We ran ωB97X-D3(BJ) on the gas-phase ligand exchange Ta((CH3)3CN)(N(CH3)2)3 + BCl3 → Ta((CH3)3CN)(N(CH3)2)2Cl + BCl2N(CH3)2 and found that its Ta-Cl bond length in the first product (bond formed by the reaction) is 2.35 Å, its Mayer bond order between the newly bonded Ta and Cl atoms in the first product is 1.00, its Hirshfeld charge q(Ta) in the first product is 0.64 e, its B-N distance (new bond, second product) is 1.39 Å, its Mayer bond order between the newly bonded B and N atoms in the second product is 1.48 and its q_Hirshfeld(B) in product 2 is 0.16 e. When the gas-phase protolysis Ta(CH3)3Cl2 + HI → Ta(CH3)3ClI + HCl is calculated with ωB97X-D3(BJ), the r(Ta–Cl) of the reacting bond in the first reactant is 2.33 Å, the Mayer bond order of the first reactant's reacting tantalum–chlorine bond is 1.11, the q(Ta) (Hirshfeld, reactant 1) is 0.68 e, the H–I interatomic distance for the bond undergoing reaction in the second reactant is 1.61 Å and the MBO of the reacting H–I bond in reactant 2 is 0.99.